Simulation summary

| Crystal | Symmetry | Case | Method | Remark | E_form [eV atom⁻¹] | experiment |
|---|---|---|---|---|---|---|
| YPt₂CdP | P4/nmm | - | LDA | doubtful: it includes the strain energy of another functional's geometry | -0.6 | - |
| Ag6Cr2MnF18 | P-3m1 | - | PBE+U | - | -2.1 | - |
| CsCl-type CaHg | Pm3̄m | - | PBEsol | - | -0.6 | formation enthalpy -114 kJ/mol, or -0.589 eV/atom (298 K, Knudsen effusion mass spectrometry) |
| Zr₃CN₂ | C2/m | C2/m order with 44% unlike pairs | SevenNet-l3i5 (machine-learned potential) | - | -1.5 | - |
| ceric oxide (CeO₂) | P4₂/mnm | - | MACE-MPA-0 (machine-learned potential) | - | -3.5 | CeO2 (Fm-3m): formation enthalpy -1088.7 kJ/mol (298 K) |
| In₄C₃ | R3̄m | - | PBEsol | - | 1.0 | - |
| cubic perovskite barium metastannate | - | - | LDA | doubtful: it includes the strain energy of another functional's geometry | -2.6 | - |
| Ba₂AlSbO₆ | P4/mmm | - | PBE | - | -2.4 | - |
| GaAlP2 | Pmn21 | - | MACE-MPA-0+D3(BJ) (machine-learned potential) | - | -0.5 | - |
| Ni₃Si₅As | P3m1 | - | PBEsol | - | -0.4 | - |
| indium mononitride (InN) | - | - | PBE | - | 0.1 | formation enthalpy -21 kJ/mol, or -0.109 eV/atom (wurtzite, 298 K) |
| tetragonal SrTiO3 | I4/mcm | - | PBEsol | - | -3.3 | SrTiO3 (Pm-3m): formation enthalpy -400.9 kcal/mol (298 K) |
| In4GaSb2As3 | R3m | - | PBE | doubtful: it includes the strain energy of another functional's geometry | -0.2 | - |
| Ni₃Cu₃Sb₂ | P4̄m2 | - | BLYP | doubtful: it includes the strain energy of another functional's geometry | 0.2 | - |
| AlB₃N₃As | P3m1 | - | PET-OMat-S (machine-learned potential) | doubtful: it includes the strain energy of another functional's geometry | -0.7 | - |
| In3GaAsP3 | Pmm2 | - | PET-OMat-S (machine-learned potential) | - | -0.3 | - |
| Sb₂Ga₃P₅ | I4̄m2 | - | PET-OMat-S (machine-learned potential) | - | 0.0 | - |
| CdSn₂ZnO₄ | I4mm | - | MACE-MPA-0 (machine-learned potential) | doubtful: it includes the strain energy of another functional's geometry | -1.2 | - |
| Cd₂ZnTe₃ | Cm | Cm order | PET-MAD-S 1.6+D3(BJ) (machine-learned potential) | - | -0.5 | - |
| Nb4C3 | R3m | - | PBE | - | -0.5 | - |
| ScPd4AuZn2 | R-3m | - | PBE | - | -0.6 | - |
| FeSbS₂Te₂ | P6̄m2 | - | SCAN | doubtful: it includes the strain energy of another functional's geometry | 0.1 | - |
| K₂Y₂V₃O₁₀ | I4/mmm | - | PBE+U | - | -2.8 | - |
| Ni₄SiGe₃ | R3 | - | r2SCAN | doubtful: it includes the strain energy of another functional's geometry | -0.1 | - |